Computed values

Al$_2$GeS (I-42d) | hybrid DFT (HSE06) | net magnetization: 0.00 μB/atom
CoNiPt$_2$ (P4/mmm) | DFT (r2SCAN) | cell volume per atom: 13.2 Å^3/atom
Li$_3$ErI$_6$ (C2) | r²SCAN+rVV10 | lowest Γ-point optical vibrational wavenumber: 46 1/cm | highest zone-centre vibrational frequency including the LO shift: 260 1/cm | average frequency of the IR-active modes: 121 1/cm
ZrGe (P2$_1$3), (100) slab | DFT (r2SCAN) | specific surface energy: 0.64 J/m2
Zn2TeS (I-42d) | hybrid DFT (HSE06) | calculated E$_{gap}$: 2.50 eV [experiment: ZnS0.5Te0.5 (alloy): band gap 2.36 eV]
Dy$_2$RhGa$_3$ (Cm) | a learned potential, quasi-harmonic to first order, on a structure that the potential relaxed and DFT didn't | orientationally averaged coefficient of linear thermal expansion α at room temperature from a machine-learned interatomic potential: 12.4 ×10⁻⁶ K⁻¹ | mean linear thermal expansion coefficient from 300 to 1000 K predicted by a machine-learning potential: 12.7 ×10⁻⁶ K⁻¹ | Grüneisen γ (300 K, ML potential): 1.68 | thermal pressure coefficient αK_T at room temperature (MLIP): 3.45 MPa/K
Sr$_6$Y$_3$Cu$_8$FeO$_{22}$ (P2/m) | r²SCAN+U | cell volume per atom: 12.3 Å^3/atom
ZrCo$_3$Si$_2$ (C2/m) | r²SCAN+rVV10 | width of the photon-energy interval showing hyperbolic behaviour: 0.00 eV | chroma C*: 5 | CIELAB lightness: 78 | colour coordinate a*: 0.00 | colour coordinate b*: 5 | plasma energy (minimum over polarisation directions): 1.07 eV
Gd$_3$GaO$_6$ (Cmc2$_1$) | DFT (r2SCAN) | piezoelectric charge coefficient d$_{33}$ along the direction of its maximum: 2.5 pC/N | e$_{33}$,max: 0.25 C/m² | largest thin-film transverse piezoelectric coefficient e31,f: 0.35 C/m² | hydrostatic piezoelectric strain constant: 0.4 pC/N | minimum principal strain per unit electric field along the polar axis: -1.18 pC/N | largest shear piezoelectric strain constant: 6.0 pC/N
Ba5Bi2O2 (Cc), (100) surface | r²SCAN+rVV10 (remark: may be polar) | specific surface energy: 0.47 J/m2
α-La$_2$W$_2$O$_9$ | DFT (r2SCAN) | E$_f$: -3.03 eV/atom [experiment: formation enthalpy -3707 kJ/mol]
Ho$_2$S (Pnma) | DFT (r2SCAN) | ρ$_{calc}$: 7.91 g cm⁻³ | Fermi-level density of states: 0.31 per eV per atom
Pd$_3$Pt$_2$ (I4/mmm) | DFT (r2SCAN) (remark: the magnetic order is undecided) | net magnetization: 0.35 μB/atom
Li3VSe4 (P-43m) | HSE06 with independent particles | electronic contribution to the relative permittivity from HSE06 bands at the independent-particle level: 4.54 | optical absorption coefficient at 193 nm (HSE06 bands): 62.59 per μm
Mg$_2$TaN$_3$ (Cmc2$_1$), temperature: 300, mass of: Ta, mass: 50.9 | Boltzmann equation in PET-MAD, on a structure that the potential relaxed and DFT didn't, with Ta's mass set to 50.9 | average κ$_L$ at room temperature (MLIP, BTE, one element's mass modified): 47.40 W m-1 K-1 | lattice thermal conductivity along the most conductive direction at room temperature from the Boltzmann transport equation (machine-learned potential, atomic mass of one element changed): 57.53 W m-1 K-1 | phonon thermal conductivity κ$_{ph}$ in the lowest-κ direction at room temperature, from the Boltzmann equation with an ML potential and a modified mass for one element: 39.28 W m-1 K-1 | ratio of κ$_{ph}$ along the most conductive direction to that along the least conductive at room temperature with one element assigned a different mass (Boltzmann transport, ML force field): 1.46 | average κ$_L$ at room temperature without isotope scattering (MLIP, BTE, one element's mass altered): 50.01 W m-1 K-1 | mean relative phonon linewidth at room temperature (BTE, machine-learning potential, one element's mass changed): 0.53 %
CuInGeS$_4$ (I-4) | HSE06 with spin-orbit coupling, on the junction's k-mesh | calculated SOC-included band gap of the junction's host crystal: 2.41 eV
CuGaSnS$_4$ (I-4) | DFT (r2SCAN) | cell volume per atom: 22.0 Å^3/atom
RbGaI$_3$ (P2$_1$/c) | DFT (r2SCAN) | calculated E$_{gap}$: 2.90 eV
In$_5$Te (Cm), (11-2) slab | r²SCAN+rVV10 | specific surface energy: 0.48 J/m2
Ag2InGaS4 (I-4), temperature: 600, bands: hse06, doping: 19 | r²SCAN's bands fitted to HSE06's (with spin-orbit coupling) | signed HSE06+SOC energy gap of the underlying bands (negative = overlap): 1.83 eV
CaVSi$_2$O$_6$ (C2/c) | r²SCAN+U+rVV10 | r2SCAN+U BTE 4ph share of heat-carrying phonon scattering at room temperature: 9.0 % | Λ$_{50}$ (r2SCAN+U phonon BTE, 300 K): 28.8 nm
orthorhombic CaMoO$_3$ | r²SCAN+U with independent particles and r²SCAN+U's gap, at long wavelengths | independent-particle birefringence Δn in the long-wavelength limit: 0.115 | n(0) (IPA): 2.47
Sc4Rh7Ge6 (Im-3m) | DFT (r2SCAN) | ρ$_{calc}$: 8.28 g cm⁻³ | energy above the lowest-energy combination of other phases: -62 meV/atom | atomisation energy per atom: 5.54 eV/atom | Fermi-level density of states: 0.44 per eV per atom [experiment: density 8.269 g/cm³ (U4Re7Si6 type, 293 K)]
Ga$_2$BP$_3$O$_{12}$ (P6$_3$/m) | r²SCANh | high-frequency dielectric constant ε$_∞$: 2.70 | lowest Γ-point optical vibrational wavenumber: 86 1/cm | highest zone-centre vibrational frequency including the LO shift: 1494 1/cm